Simulation summary

Q: What does HSE06 ΔSCF on r²SCAN+rVV10 geometries give for a surface Al atom (bonded to 3 O, and to F of the adsorbate; 0.6 Å below the adsorbate-free surface's top heavy atom) beside reacted HF (split into F (on Al) and H (on O)) on bare amorphous Al2O3 (coverage 0.90 per nm²) (remark: its lab check passed, but had no case like this; one small patch, and a learned potential made the glass; its calibration, in a metal, may not carry over; other products may be lower)?
A: The core-level Al 2p3/2 binding energy (from the vacuum level of the adsorbate-free surface, calibrated to one measured line) is 80.43 eV.

Q: What does PBEsol ΔSCF on r²SCAN+rVV10 geometries give for a surface Al atom (bonded to 3 N, and to F of the adsorbate; 0.1 Å above the adsorbate-free surface's top heavy atom; Al-N 1.88 to 1.95 Å, Al-adsorbate F 1.66 Å; one of 2 alike) beside reacted WF6 (split into F4W (on Al and N) and 2 × F (on Al)) on pristine AlN(101̄0) (surface coverage 1.08 nm⁻²) (remark: its lab check passed, but had no case like this; its calibration, in a metal, may not carry over; other products may be lower)?
A: The core-level Al 2p3/2 binding energy (from the vacuum level of the adsorbate-free surface, calibrated to one measured line) is 78.05 eV.